Within r²SCAN+rVV10, the WSSe/WSSe bilayer (AbA BcB, bottom layer Se-W-S, top layer S-W-Se, both read upward) (at -2% biaxial strain, sites lettered from the bottom, anions in capitals) (remark: not checked against measurements) is found to have an absolute Γ-point VBM position (referenced to the vacuum above) of -4.908 eV, a contribution of layer 1 from the bottom to the valence band maximum of 48 %, a contribution of layer 2 from the bottom to the valence band maximum of 52 %, a CBM energy at 0.53 of the distance from Γ to K, referenced to the top-surface vacuum level of -3.502 eV, a wavefunction weight on layer 1 from the bottom at the conduction band edge E$_c$ of 60 % and a wavefunction weight on layer 2 from the bottom at the conduction band edge E$_c$ of 40 %.